Q: What does ωB97X-D3(BJ) give for the gas-phase protolysis Ru(EtCp)(dmpd) + N2H4 → Ru(NH2NH)(EtCp) + Hdmpd (Hdmpd: 2,4-dimethyl-1,3-pentadiene, dmpd: 2,4-dimethylpentadienyl)?
A: The Ru-N bond length in the first product (bond formed by the reaction) is 1.89 Å, the Mayer bond order between the newly bonded Ru and N atoms in the first product is 1.02, the Ru Hirshfeld charge (first product) is 0.26 e, the interatomic distance R(H-C) of the newly created bond in the second product is 1.10 Å and the Mayer bond index for the H-C bond formed in the second product is 0.96.

Task: estimate the ωB97X-D3(BJ) result for the gas-phase reaction Ru(C2H5)Cp(CO)2 + Si(NH2)4 → Ru(NH2)Cp(CO)2 + Si(NH2)3(CH2CH3) (second reactant: a molecular model of an amino group; surface modeled: silicon nitride).
Answer: Ru-N bond length in the first product (bond formed by the reaction) 2.08 Å, Mayer bond order between the newly bonded Ru and N atoms in the first product 0.93, Ru Hirshfeld charge (first product) 0.37 e, interatomic distance R(Si-C) of the newly created bond in the second product 1.87 Å, Mayer bond index for the Si-C bond formed in the second product 1.07 and Hirshfeld atomic charge of Si in the second reaction product 0.44 e

Q: What does ωB97X-D3(BJ) give for gaseous Ru(NH2)3 (name: triamidoruthenium)?
A: The Ru–N interatomic distance (central atom to ligand) is 1.867 Å and the N–Ru–N interatomic angle is 120 °.

Q: What does ωB97X-D3(BJ) give for an intermediate of the gas-phase reaction Ru(cyclo[CHCHCHCHN])(EtCp) + Si(NH2)4 → Ru(EtCp)(NH2) + Si(NH2)3(cyclo[NCHCHCHCH]) (singlet, whose only reacting bonds are the old Si-N and the new Ru-N; second reactant: a molecular model of an amino group; surface modeled: silicon nitride)?
A: The distance between the Ru and N atoms whose bond is broken in the reaction is 3.07 Å, the Mayer bond order of the Ru–N bond broken in the reaction is 0.06, the distance between the Si and N atoms whose bond is broken in the reaction is 1.79 Å, the Mayer bond order of the Si–N bond broken in the reaction is 0.96, the distance between the Ru and N atoms that become bonded in the reaction is 2.22 Å and the MBO of the Ru–N bond that forms in the reaction is 0.40.

Q: What does ωB97X-D3(BJ) give for the gas-phase protolysis Ru(CH3)Cp(CO)2 + N2H4 → Ru(NH2NH)Cp(CO)2 + CH4?
A: The Ru-N bond length in the first product (bond formed by the reaction) is 2.06 Å, the Mayer bond order between the newly bonded Ru and N atoms in the first product is 0.96, the Ru Hirshfeld charge (first product) is 0.36 e, the interatomic distance R(H-C) of the newly created bond in the second product is 1.10 Å and the Mayer bond index for the H-C bond formed in the second product is 1.00.

Q: What does ωB97X-D3(BJ) give for gaseous Ru(NH3)⁻ (quartet, in loosely held pieces, anion of: ammineruthenium)?
A: The Ru–N distance is 3.444 Å.

Task: estimate the ωB97X-D3(BJ) result for gaseous Ru(NH2)⁺ (quintet, cation of: amidoruthenium).
Answer: Ru–N distance 1.898 Å

Task: estimate the PBE0-D3(BJ) result for gaseous Ru(acnac)2 (acnac: 4-methylamino-3-penten-2-onato).
Answer: central-atom-to-ligand Ru-N distance 2.065 Å, central-atom-to-ligand Ru-O distance 2.003 Å, IAO charge on the central Ru 0.91 e and central-atom Ru charge from Bader charge analysis 1.18 e